formula  space group  functional  result
Ce4Mn4Si3Ge  I4mm  GGA-PBEsol  volume per atom 18.1 Å3/atom
Ba3HfZr2O9  P-3m1  GGA-PBEsol  softest optical mode frequency at q = 0 (negative if unstable) 83.29 cm⁻¹; average ε$_∞$ 4.878; long-wavelength index of refraction (isotropic average) 2.209; Δn (n$_e$ − n$_o$) 0.000